{"formula": "(100)-oriented NbCo5 surface", "sg": "Cmmm", "case": "d_slab = 5.3 Å", "xc": "MACE-MPA-0 (machine-learned potential)", "surface energy [J/m^2]": 2.48}
{"formula": "(010)-oriented Mn3Fe2Co surface", "sg": "Cmm2", "case": "d_slab = 3.9 Å", "xc": "HSE12", "remark": "doubtful: it includes the strain energy of another functional's geometry", "surface energy [J/m^2]": 1.69}
{"formula": "(010)-oriented ordered WSi1.5Ge0.5 surface", "sg": "Amm2", "case": "d_slab = 6.9 Å", "xc": "optB88-vdW", "remark": "doubtful: it includes the strain energy of another functional's geometry", "surface energy [J/m^2]": 2.11}
{"formula": "(111)-oriented Mg3Ga surface", "sg": "Pm-3m", "case": "d_slab = 10.0 Å", "xc": "r²SCAN+SOC", "surface energy [J/m^2]": 0.61}
{"formula": "(001)-oriented WRh3 surface", "sg": "Pmmn", "case": "d_slab = 4.7 Å", "xc": "PET-OMat-S (machine-learned potential)", "surface energy [J/m^2]": 2.23}
{"formula": "(010)-oriented Y2Al surface", "sg": "Pnma", "case": "d_slab = 7.6 Å", "xc": "r2SCAN meta-GGA", "surface energy [J/m^2]": 1.20}
{"formula": "(100)-oriented LaZnNiGe2 surface", "sg": "I-4m2", "case": "d_slab = 4.1 Å", "xc": "DFT-LDA", "remark": "doubtful: it includes the strain energy of another functional's geometry", "surface energy [J/m^2]": 1.42}
{"formula": "(100)-oriented Ga2SbS4 surface", "sg": "I4/m", "case": "d_slab = 3.6 Å", "xc": "AM05", "remark": "doubtful: it includes the strain energy of another functional's geometry", "surface energy [J/m^2]": 0.37}
{"formula": "(100)-oriented CoAu3Cu2Sn6 surface", "sg": "C2/m", "case": "d_slab = 6.5 Å", "xc": "PET-OMat-S (machine-learned potential)", "surface energy [J/m^2]": 0.73}
{"formula": "(100)-oriented Rb2PdH4 surface", "sg": "P42/mnm", "case": "d_slab = 8.7 Å", "xc": "HSE06 hybrid DFT", "surface energy [J/m^2]": 0.18}
{"formula": "(10-10)-oriented YbCdSn surface", "sg": "P-62m", "case": "d_slab = 19.4 Å", "xc": "r2SCAN meta-GGA", "surface energy [J/m^2]": 0.93}
{"formula": "CsLiCl2", "sg": "P4/nmm", "case": "(100) surface, 12.1 Å film", "xc": "DFT (PBEsol)", "surface energy [J/m^2]": 0.21}
{"formula": "(100)-oriented KAgF5 surface", "sg": "C2/m", "case": "d_slab = 4.2 Å", "xc": "r²SCAN+D3(BJ)", "surface energy [J/m^2]": 0.19}
{"formula": "(010)-oriented BaMg2S3 surface", "sg": "Immm", "case": "d_slab = 12.9 Å", "xc": "DFT (PBEsol)", "surface energy [J/m^2]": 0.48}
{"formula": "(10-10)-oriented Y3PtPd2Sn3 surface", "sg": "P-62m", "case": "d_slab = 12.9 Å", "xc": "HSE06 hybrid DFT", "remark": "doubtful: it includes the strain energy of another functional's geometry", "surface energy [J/m^2]": 1.34}
{"formula": "AlNbO4", "sg": "C2/c", "case": "(010) surface, 10.1 Å film", "xc": "DFT-LDA", "remark": "doubtful: it includes the strain energy of another functional's geometry", "surface energy [J/m^2]": 1.91}